Calculated properties

* LaYSc2O6 (Pmn21), (110) surface, 9.3 Å film: r²SCAN+D3(BJ)-ATM calculated direct band gap 3.721 eV